First-principles data

Within HSE06 + spin-orbit coupling, electron carriers in ordered BeSe0.5S0.5 (I-42d, no. 122) is found to have a Seebeck coefficient at 600 K (doping 1e+18 per cm³) of -555 μV/K, a Seebeck coefficient at 600 K (doping 1e+19 per cm³) of -358 μV/K, a Seebeck coefficient at 600 K (doping 1e+20 per cm³) of -173 μV/K and a Seebeck coefficient at 600 K (doping 1e+21 per cm³) of -49 μV/K. Within r2SCAN, Ag3Mg2SbO6 (P3112, no. 151) is found to have a highest phonon frequency of 727 cm-1, a highest longitudinal phonon frequency at gamma of 727 cm-1, a mean phonon frequency of 336 cm-1, a Debye temperature of the mean phonon frequency of 644 K, a widest phonon gap of 0 cm-1 and a zero point energy of 62.5 meV/atom.